## sublimation 1/2 Zr2(C12H22N2Si2)2(NMe2)4(s) → ZrC16H34N4Si2(g), C2/c molecular crystal with 2 formula units in the primitive unit cell
rev-vdW-DF2 results
remark: this method missed its lab check on differences between like compounds; this functional's sublimation energies depend on the pseudopotentials
vibrationless sublimation energy Δ_subE at 0 K: 169.7 kJ/mol
sublimation enthalpy at 298 K from the static energy with a −2RT correction: 164.8 kJ/mol

## solid Fe(C20H28) (C20H28 has SMILES CC(C)(C)C([c-]1cccc1)C([c-]1cccc1)C(C)(C)C), molecular solid, Pbca (No. 61), 8 formula units per unit cell
r²SCAN-D4//rev-vdW-DF2 results
remark: the same calculation in rev-vdW-DF2 missed its lab check on differences between like compounds
vibrationless sublimation energy Δ_subE at 0 K: 109.2 kJ/mol
sublimation enthalpy at 298 K from the static energy with a −2RT correction: 104.3 kJ/mol
van der Waals (D4) contribution to the static-lattice sublimation energy: 75.0 kJ/mol

## sublimation 1/3 Na3(C7H18NSi)3(s) → NaC7H18NSi(g) (C7H18NSi has SMILES CC(C)(C)[N-][Si](C)(C)C), ordered representation of a disordered molecular crystal, in space group P-1, primitive cell containing 2 formula units
PBE0-D4//rev-vdW-DF2 results
remark: the same calculation in rev-vdW-DF2 missed its lab check on differences between like compounds
vibrationless sublimation energy Δ_subE at 0 K: 153.3 kJ/mol
sublimation enthalpy at 298 K from the static energy with a −2RT correction: 148.4 kJ/mol

## solid C16H36N2O2Sb2 (SMILES CC(C)(C)[O][Sb]12=[Sb]([O]C(C)(C)C)([N]1C(C)(C)C)[N]2C(C)(C)C), P21/c molecular crystal with 2 formula units in the primitive unit cell
r²SCAN+rVV10//rev-vdW-DF2 results
remark: the same calculation in rev-vdW-DF2 missed its lab check on differences between like compounds
vibrationless sublimation energy Δ_subE at 0 K: 129.9 kJ/mol
ΔH_subl at T = 298 K: 127.0 kJ/mol

## sublimation 1/2 Zr2(C8H20N2Si)4(s) → ZrC16H40N4Si2(g) (C8H20N2Si has SMILES CC(C)[N-][Si](C)(C)[N-]C(C)C), P21/c molecular crystal with 4 formula units in the primitive unit cell
r²SCAN-D4//rev-vdW-DF2 results
remark: the same calculation in rev-vdW-DF2 missed its lab check on differences between like compounds
vibrationless sublimation energy Δ_subE at 0 K: 167.9 kJ/mol
sublimation enthalpy at 298 K from the static energy with a −2RT correction: 162.9 kJ/mol

## solid Fe(C9H10BN6)2 (C9H10BN6 has SMILES c1cnn([BH-](n2cccn2)n2cccn2)c1), P21/c molecular crystal with 4 formula units in the primitive unit cell
rev-vdW-DF2 results
remark: this method missed its lab check on differences between like compounds; this functional's sublimation energies depend on the pseudopotentials
vibrationless sublimation energy Δ_subE at 0 K: 139.0 kJ/mol
sublimation enthalpy at 298 K from the static energy with a −2RT correction: 134.0 kJ/mol
energy cost of breaking up the lattice into free molecules without geometry relaxation: 146.2 kJ/mol
negative of the monomer deformation energy in the crystal (−E_def): -7.2 kJ/mol

## solid C3H9BF3P (SMILES C[P+](C)(C)[B-](F)(F)F), molecular crystal, space group P21/m, 2 formula units per primitive cell
PBE0-D4//rev-vdW-DF2 results
remark: the same calculation in rev-vdW-DF2 missed its lab check on differences between like compounds
vibrationless sublimation energy Δ_subE at 0 K: 93.7 kJ/mol
ΔH_subl at T = 298 K: 87.0 kJ/mol
van der Waals (D4) contribution to the static-lattice sublimation energy: 56.3 kJ/mol

## solid Re(C5H4I)(CO)3 (C5H4I has SMILES Ic1cc[cH-]c1), crystal of discrete molecules, P212121, 4 f.u. per primitive cell
rev-vdW-DF2 results
remark: this method missed its lab check on differences between like compounds; this functional's sublimation energies depend on the pseudopotentials
vibrationless sublimation energy Δ_subE at 0 K: 100.9 kJ/mol
ΔH_subl at T = 298 K: 95.7 kJ/mol
energy cost of breaking up the lattice into free molecules without geometry relaxation: 102.2 kJ/mol
negative of the monomer deformation energy in the crystal (−E_def): -1.3 kJ/mol

## sublimation Ga2(CH2SiMe3)4(OSiMe3)2(s) → Ga2(CH2SiMe3)4(OSiMe3)2(g) (CH2SiMe3 has SMILES C[Si](C)(C)[CH2-]), molecular crystal, sp. gr. P-1, Z(primitive) = 2, assumed isotypic with the In analogue
rev-vdW-DF2 results
remark: this method missed its lab check on differences between like compounds; this functional's sublimation energies depend on the pseudopotentials
vibrationless sublimation energy Δ_subE at 0 K: 160.9 kJ/mol
sublimation enthalpy at 298 K from the static energy with a −2RT correction: 156.0 kJ/mol
energy cost of breaking up the lattice into free molecules without geometry relaxation: 167.3 kJ/mol
negative of the monomer deformation energy in the crystal (−E_def): -6.4 kJ/mol

## solid V(C12H18N)2 (C12H18N has SMILES c1c[cH-]c(CCN2CCCCC2)c1), P21/c molecular crystal with 2 formula units in the primitive unit cell
r²SCAN-D4//rev-vdW-DF2 results
remark: the same calculation in rev-vdW-DF2 missed its lab check on differences between like compounds
vibrationless sublimation energy Δ_subE at 0 K: 140.7 kJ/mol
sublimation enthalpy at 298 K from the static energy with a −2RT correction: 135.7 kJ/mol
van der Waals (D4) contribution to the static-lattice sublimation energy: 92.5 kJ/mol

## solid Ru(C17H29)(CO)2H (C17H29 has SMILES CC(C)c1c[c-](C(C)C)c(C(C)C)c1C(C)C), molecular crystal, space group C2/c, 4 formula units per primitive cell, an ordered model of a disordered crystal
r²SCAN-D4//rev-vdW-DF2 results
remark: the same calculation in rev-vdW-DF2 missed its lab check on differences between like compounds
vibrationless sublimation energy Δ_subE at 0 K: 104.6 kJ/mol
ΔH_subl at T = 298 K: 100.1 kJ/mol
van der Waals (D4) contribution to the static-lattice sublimation energy: 71.3 kJ/mol

## solid Fe(tmeda)(C6H14N3)2 (C6H14N3 has SMILES CC[N-]N=NC(C)(C)C), molecular crystal, space group Pna21, 4 formula units per primitive cell, an ordered model of a disordered crystal
rev-vdW-DF2 results
remark: this method missed its lab check on differences between like compounds; this functional's sublimation energies depend on the pseudopotentials
vibrationless sublimation energy Δ_subE at 0 K: 129.2 kJ/mol
sublimation enthalpy at 298 K from the static energy with a −2RT correction: 124.2 kJ/mol
energy cost of breaking up the lattice into free molecules without geometry relaxation: 136.4 kJ/mol
negative of the monomer deformation energy in the crystal (−E_def): -7.2 kJ/mol

## solid Al(C8H11N2)2(Me) (C8H11N2 has SMILES CC(C)N=Cc1ccc[n-]1), P21/c molecular crystal with 8 formula units in the primitive unit cell
r²SCAN-D4//rev-vdW-DF2 results
remark: the same calculation in rev-vdW-DF2 missed its lab check on differences between like compounds
vibrationless sublimation energy Δ_subE at 0 K: 127.2 kJ/mol
sublimation enthalpy at 298 K from the static energy with a −2RT correction: 122.2 kJ/mol
van der Waals (D4) contribution to the static-lattice sublimation energy: 79.2 kJ/mol

## solid C8H18S2Te (SMILES CC(C)(C)S[Te]SC(C)(C)C), C2/c molecular crystal with 2 formula units in the primitive unit cell
PBE0-D4//rev-vdW-DF2 results
remark: the same calculation in rev-vdW-DF2 missed its lab check on differences between like compounds
vibrationless sublimation energy Δ_subE at 0 K: 95.7 kJ/mol
ΔH_subl at T = 298 K: 91.2 kJ/mol
van der Waals (D4) contribution to the static-lattice sublimation energy: 104.6 kJ/mol

## solid Ni(C11H17O2)2 (C11H17O2 has SMILES C=CCCCCC(C(C)=O)=C(C)[O-]), P2/c molecular crystal with 2 formula units in the primitive unit cell
r²SCAN-D4//rev-vdW-DF2 results
remark: the same calculation in rev-vdW-DF2 missed its lab check on differences between like compounds
vibrationless sublimation energy Δ_subE at 0 K: 184.5 kJ/mol
sublimation enthalpy at 298 K from the static energy with a −2RT correction: 179.6 kJ/mol
van der Waals (D4) contribution to the static-lattice sublimation energy: 106.6 kJ/mol

## the sublimation 1/2 In2(C8H15N2)2(Me)4(s) → InC10H21N2(g) (C8H15N2 has SMILES CC(C)(C)N=C1CCC[N-]1), molecular crystal, space group P21/c, 4 formula units per primitive cell, hypothetical packing copied from the Al analogue
r²SCAN-D4//rev-vdW-DF2 results
remark: the same calculation in rev-vdW-DF2 missed its lab check on differences between like compounds; the real compound may be bridged, and far less volatile
vibrationless sublimation energy Δ_subE at 0 K: 102.5 kJ/mol
sublimation enthalpy at 298 K from the static energy with a −2RT correction: 97.5 kJ/mol